Computed values

- wurtzite GaN (P63mc), Rh on Ga's site: DFT-r2SCAN distance from the Rh atom to its nearest neighbour, N (charge +2) 1.93 Å, displacement of the Rh atom from the lattice site (charge +2) 0.06 Å, distance from the Rh atom to its nearest neighbour, N (charge +1) 1.98 Å, displacement of the Rh atom from the lattice site (charge +1) 0.09 Å, distance from the Rh atom to its nearest neighbour, N (charge 0) 2.04 Å, displacement of the Rh atom from the lattice site (charge 0) 0.03 Å